We ran DFT-PBEsol on ZrTi2AlIn2 intermetallic (I4/mmm) (remark: without LO-TO splitting) and found that its maximum zone-center phonon frequency (no LO-TO splitting) is 318 1/cm. When ScGa3Se2Te4 (R3m) (on the lattice of ScSb3Se2Te4) is calculated with rVV10, the calculated Eg is 0.00 eV.